Simulation summary

amorphous In-Ga mixed oxide with a molar In-to-Ga ratio of 1:5, O atom (bonded to 1 In and 2 Ga; 3.40 Å from the defect) at an O vacancy (charge +2; the missing O was bonded to 3 Ga; nearest metals Ga at 2.1 Å, Ga at 2.6 Å, Ga at 2.7 Å, Ga at 3.1 Å and Ga at 3.4 Å) by LAK on r2SCAN geometries (remark: such values missed their lab check; a learned potential made the glass; includes a lasting rearrangement of the glass) => ¹⁷O C_Q 5.56 MHz
amorphous InGaZnO4 of low density (4.75 g/cm³), O atom (bonded to 2 Ga and 1 Zn; 2.73 Å from the defect) at an O vacancy (charge +2; the missing O was bonded to 1 In, 1 Ga and 1 Zn; nearest metals Zn at 1.7 Å, In at 2.3 Å, Ga at 2.3 Å, Ga at 3.3 Å and Zn at 3.5 Å) by LAK on r2SCAN geometries (remark: such values missed their lab check; a learned potential made the glass; the sign means little, as η is near 1) => ¹⁷O C_Q -4.76 MHz